At the DFT-r2SCAN level, a (11-20) slab of CoPt2Cu (R-3m) (slab thickness = 13.4 Å) shows an E_vac − E_F of 4.80 eV.